{"compound": "In4GaAsSb4(010)", "space_group": "Imm2", "system": "d_slab = 9.0 Å", "method": "DFT-PBEsol", "surface energy γ [J/m2]": 0.46}
{"compound": "IrCu8(110)", "space_group": "I4/mmm", "system": "d_slab = 10.8 Å", "method": "optB86b-vdW", "remark": "doubtful: it includes the strain energy of another functional's geometry", "surface energy γ [J/m2]": 1.82}
{"compound": "MgYZn(10-10)", "space_group": "P-62m", "system": "d_slab = 6.4 Å", "method": "DFT-PBEsol", "surface energy γ [J/m2]": 1.32}
{"compound": "Hf6CuAs2(10-10)", "space_group": "P-62m", "system": "d_slab = 19.0 Å", "method": "DFT-HSE06", "remark": "doubtful: it includes the strain energy of another functional's geometry", "surface energy γ [J/m2]": 1.83}
{"compound": "CsCaBr3(110)", "space_group": "Cmcm", "system": "d_slab = 12.4 Å", "method": "r²SCAN+D3(BJ)", "surface energy γ [J/m2]": 0.34}
{"compound": "Li2YO6I(11-20)", "space_group": "R-3", "system": "d_slab = 5.1 Å", "method": "DFT-PBEsol", "surface energy γ [J/m2]": 1.24}
{"compound": "Pd2Au2Cu(110)", "space_group": "C2/m", "system": "d_slab = 3.5 Å", "method": "optB88-vdW", "remark": "doubtful: it includes the strain energy of another functional's geometry", "surface energy γ [J/m2]": 1.58}
{"compound": "CaV3O8", "space_group": "C2/m", "system": "(110) surface, 4.7 Å film", "method": "DFT-r2SCAN", "surface energy γ [J/m2]": 0.47}
{"compound": "YBiO3(0001)", "space_group": "R-3", "system": "d_slab = 19.7 Å", "method": "DFT (LDA)", "remark": "doubtful: it includes the strain energy of another functional's geometry", "surface energy γ [J/m2]": 1.27}
{"compound": "MnNi3(0001)", "space_group": "R-3m", "system": "d_slab = 16.2 Å", "method": "PET-OMat-S (machine-learned potential)", "surface energy γ [J/m2]": 2.01}
{"compound": "FePd3(100)", "space_group": "I4/mmm", "system": "d_slab = 3.8 Å", "method": "DFT-PBEsol", "surface energy γ [J/m2]": 1.93}
{"compound": "Zn2SeTe(110)", "space_group": "I-42d", "system": "d_slab = 6.2 Å", "method": "DFT-r2SCAN", "surface energy γ [J/m2]": 0.38}
{"compound": "Ni2CuAl4(010)", "space_group": "Amm2", "system": "d_slab = 6.9 Å", "method": "r²SCAN+rVV10", "remark": "doubtful: it includes the strain energy of another functional's geometry", "surface energy γ [J/m2]": 2.24}
{"compound": "CaMgGa2", "space_group": "Fm-3m", "system": "(110) surface, 9.8 Å film", "method": "DFT (LDA)", "remark": "doubtful: it includes the strain energy of another functional's geometry", "surface energy γ [J/m2]": 0.99}
{"compound": "Pd3ZnIn2", "space_group": "P4/mmm", "system": "(101) surface, 6.0 Å film", "method": "DFT-PBEsol", "surface energy γ [J/m2]": 1.40}
{"compound": "CdZn2S2Te(11-20)", "space_group": "P3m1", "system": "d_slab = 10.2 Å", "method": "Stillinger-Weber (force field)", "surface energy γ [J/m2]": 0.82}